Calculated properties

According to rev-vdW-DF2, O-precovered Mo(110) (8.0 O per nm²) with adsorbed BH (1.12 nm² surface supercell) has a d(B_ads–Mo_surf), shortest of 2.16 Å and a B-H bond length of the adsorbed species of 1.21 Å.